DFT (r2SCAN) run on orthorhombic Pt2Si3 (Pnma, No. 62) finished: permittivity at 633 nm (ε1) = 8.0, permittivity at 633 nm (ε2) = 18
DFT (r2SCAN) run on orthorhombic LaY2S4 (Cmcm, No. 63) finished: permittivity at 633 nm (ε1) = 3.1, permittivity at 633 nm (ε2) = 1.3
DFT (r2SCAN) run on tetragonal MgRh2Sn2 (P4/mbm, No. 127) finished: permittivity at 633 nm (ε1) = 2.5, permittivity at 633 nm (ε2) = 18
DFT (r2SCAN) run on orthorhombic La2Cu2Sn (Cmmm, No. 65) finished: permittivity at 633 nm (ε1) = 1.2, permittivity at 633 nm (ε2) = 16
DFT (r2SCAN) run on monoclinic Ir3Bi2S2 (C2/m, No. 12) finished: permittivity at 633 nm (ε1) = 9.3, permittivity at 633 nm (ε2) = 16
DFT (r2SCAN) run on tetragonal Sc5Ir4Sn (P4/mmm, No. 123) finished: permittivity at 633 nm (ε1) = -6.9, permittivity at 633 nm (ε2) = 18
DFT (r2SCAN) run on orthorhombic ordered Hf0.5Zr0.5Rh (Amm2, No. 38) finished: permittivity at 633 nm (ε1) = 1.3, permittivity at 633 nm (ε2) = 25
DFT (r2SCAN) run on tetragonal RhPdGaAl (P4mm, No. 99) finished: permittivity at 633 nm (ε1) = -2.9, permittivity at 633 nm (ε2) = 8.9
DFT (r2SCAN) run on tetragonal Ru2HfGa (P4/mmm, No. 123) finished: permittivity at 633 nm (ε1) = 17, permittivity at 633 nm (ε2) = 15
DFT (r2SCAN) run on rhombohedral YRh2Ga (R-3m, No. 166) finished: permittivity at 633 nm (ε1) = -4.8, permittivity at 633 nm (ε2) = 25
DFT (r2SCAN) run on PrRu4Sb12 (Im-3) finished: permittivity at 633 nm (ε1) = 17, permittivity at 633 nm (ε2) = 19
DFT (r2SCAN) run on V2CuGa (Pmmm) finished: permittivity at 633 nm (ε1) = 13, permittivity at 633 nm (ε2) = 26